Simulation summary

crystal; symmetry; system; method; computed E_gap [eV]; lab value
GeSiCSn; Cc; external pressure of 5 GPa; HSE06; 0.47; -
PbBr2; P42/mnm; -; GLLB-SC; 4.37; PbBr2 (Pnma): band gap 4.23 eV (from exciton spectrum)
AlAuS2; R-3m; -; rSCAN; 2.00; -
Pd8CuCo; Cmmm; external pressure of 3 GPa; GAM; 0.00; -
OsSc2In3; P4/mmm; -; HSE06; 0.00; -
Rb2CaMgAs2; P-4m2; on the lattice of Rb2CaMgSb2; DD-r2SCANH; 1.68; -
SrPbSe2; C2/m; on the lattice of SrSnSe2; r2SCAN0; 2.18; -
AgIrTe4; P2/m; external pressure of 1 GPa; TM; 0.00; -
In5Ga2P5As2; R3m; -1.5% biaxial strain in the (0001) plane; HSE06; 0.95; -
Al4InSb5; I-4; -; PBEsol; 1.09; -
Li4NCl; R-3m; +1% biaxial strain in the (0001) plane; PBEsol; 1.75; -
CuRuHfSi2; I-4m2; +1.5% equibiaxial strain in (001); TM; 0.00; -